Computed values

crystal, symmetry, case, method, remark, result
the gas-phase reaction WCl4(OiPr)2 → WCl4(OiPr) + OiPr, -, -, a collision-limit estimate on CCSD(T)//PBE0-D3(BJ), not checked against measurements, log10 of an upper bound on the high-pressure rate constant in s⁻¹ (200 °C) -12.4; log10 of an upper bound on the high-pressure rate constant in s⁻¹ (300 °C) -6.5; log10 of an upper bound on the high-pressure rate constant in s⁻¹ (400 °C) -2.4
clean Pt(111), -, "one impact of a neutral 4 eV Xe atom, projectile launched 45° from the normal, aimed to miss one top-layer platinum atom by 1.61 Å and another by 1.20 Å, 0 K substrate, taken when the projectile feels the strongest force", r2SCAN meta-GGA, "not checked against measurements; one trajectory, not a mean", potential energy (relative to the slab at rest and the projectile far away) 1.19 eV
gaseous Mn(CO)2, -, name: dicarbonylmanganese, binary-encounter-Bethe (BEB) theory on Hartree-Fock orbitals with an ωB97M-V threshold, not checked against measurements; Hartree-Fock's electronic state may differ from DFT's, total electron-impact ionization cross section at 50 eV 8.20 Å²; total electron-impact ionization cross section at 70 eV 8.94 Å²; total electron-impact ionization cross section at 100 eV 9.04 Å²; total electron-impact ionization cross section at 200 eV 7.74 Å²; total electron-impact ionization cross section at 500 eV 4.89 Å²; total electron-impact ionization cross section at 1000 eV 3.07 Å²
Rh(C2H4)(acac) adsorbate on Rh(211), -, acac: acetylacetonate, optB88-vdW//rev-vdW-DF2, the same calculation in rev-vdW-DF2 missed its lab check, "formation energy (against Rh(s), CH4(g), H2O(g) and H2(g)) 4.92 eV"
one Co atom on free-standing monolayer 1H-WS2 with two neighbouring empty S columns, -, at the transition state for passing through, r2SCAN+rVV10, -, distance from the sheet's mid-plane 0.00 Å; Bader charge of Co -0.38 e; Hirshfeld moment of Co 1.24 μB; net spin moment 1 μB; shortest Co-W distance 2.17 Å; deformation energy of the sheet 2.99 eV
Ru_2 cluster on the clean NiAl(110) surface, -, lowest in energy among the heaped or upright isomers, r2SCAN+rVV10, -, shortest Ru-Ru distance within the cluster 2.20 Å; shortest distance to a surface Ni atom 2.32 Å; net Bader charge on the cluster -0.93 e; net Hirshfeld spin moment on the cluster 3.6 μB; adhesion energy against the free cluster frozen in this shape (positive if bound) 4.20 eV
Au3Hf, "Pmmn, #59", "r²SCAN meta-GGA geometry, axes labelled b, c, a from longest to shortest", GGA-PBEsol, -, ballistic conductance per area (across the (001) plane) 0.363 ×10¹⁵ S/m²; ballistic conductance per area (across the (100) plane) 0.485 ×10¹⁵ S/m²; ballistic conductance per area (across the (010) plane) 0.696 ×10¹⁵ S/m²; ballistic conductance per area (across the (110) plane) 0.550 ×10¹⁵ S/m²; ballistic conductance per area (across the (101) plane) 0.457 ×10¹⁵ S/m²; ballistic conductance per area (across the (011) plane) 0.545 ×10¹⁵ S/m²
loss of NH2 from InH(NH2)2 to give InH(NH2) in the gas phase, -, -, CCSD(T)//ωB97X-D3(BJ), not checked against measurements, bond dissociation energy at 0 K 3.20 eV
"β-Si3N4(0001) with 6.0 NH2 and 6.0 NH per nm², in which Cl has replaced 6.0 NH2 per nm²", -, simulation cell with a 1.50 nm² cross-section parallel to the surface, r2SCAN+rVV10, from a provisional projection, mean Cl-Si ICOHP (added Cl bonded to 1 Si) -7.52 eV; mean Cl-Si bond order ICOBI (added Cl bonded to 1 Si) 0.85
IrO2 (iridium(IV) oxide), "P4_2/mnm, #136", r2SCAN-relaxed structure, HSE06 hybrid DFT, -, "product ρλ of resistivity and mean free path (constant mean free path, along a) 10.5 ×10⁻¹⁶ Ω m²; product ρλ of resistivity and mean free path (constant mean free path, along c) 17.7 ×10⁻¹⁶ Ω m²; product ρλ of resistivity and mean free path (constant mean free path, from the conductivity's mean over directions) 12.1 ×10⁻¹⁶ Ω m²"
gaseous SbCl3(PH3)⁻, -, "doublet, in loosely held pieces, anion of: trichloro(phosphine)antimony", ωB97X-D3(BJ), -, zero-point energy 0.766 eV; lowest harmonic wavenumber 19 cm-1; highest harmonic wavenumber 2495 cm-1
W (wolfram), "Im-3m, #229", "randomly located hydrogen interstitial defects (H_i), concentration of 3.0 per 100 host sites, no thermal vibrations, isotropic average", LDA + Kubo-Greenwood on PBEsol geometries, not checked against measurements; the extrapolation to zero broadening is over 20% unsure, residual resistivity 2.0 μΩ cm; residual resistivity per defect concentration 0.67 μΩ cm per % of sites
CHCHCHC/γ-TiAl(110) (Al-terminated), -, -, r2SCAN+rVV10//rev-vdW-DF2, the same calculation in rev-vdW-DF2 missed its lab check; the slab's lower magnetic state isn't used, formation energy (against CH4(g) and H2(g)) 4.31 eV
clean TiN(100), -, "tetrakis(dimethylamido)molybdenum adsorbed, A = 1.16 nm², P = 10 Pa", transition-state theory on r2SCAN+rVV10, not checked against measurements; crowded by its periodic images, "log10 of the equilibrium fractional coverage by the intact molecule, ignoring reactions (250 °C) 0.0"
aqueous Si-O scission with HF as the etching species (SiF3-OSiF3 cluster for SiO2), -, "3 extra explicit H2O, [etchant] = 1 M, associative pathway", LC-ωPBE-D3(BJ)/SMD//B3LYP-D4, this method missed its lab check, "Gibbs energy of the reactant complex relative to the separated reactants (25 °C) 27.7 kJ/mol; Gibbs energy of the first transition state relative to the separated reactants (Si-F forms and 2 H transfers, 25 °C) 28.9 kJ/mol; Gibbs energy of the first intermediate relative to the separated reactants (adduct, 25 °C) -14.8 kJ/mol; Gibbs energy of the second transition state relative to the separated reactants (Si-O forms, 25 °C) -0.6 kJ/mol; Gibbs energy of the second intermediate relative to the separated reactants (adduct, 25 °C) -5.3 kJ/mol; Gibbs energy of the product complex relative to the separated reactants (25 °C) 1.1 kJ/mol"
gaseous FeOF⁺, -, "quintet, cation of: fluorooxoiron", r2SCAN-D4//ωB97X-D3(BJ), "the triplet is spin-contaminated, so the true gap may differ much; a ground state's spin is unsure", electronic energy of the triplet relative to the quintet 0.84 eV